DFT results

HSE06 predicts that SrCaMo2O8 in I-4 (remark: doubtful: it includes the strain energy of another functional's geometry) has an enthalpy of mixing ΔH_mix from the I41/a end members CaMoO4 and SrMoO4 of 7.399 meV atom⁻¹.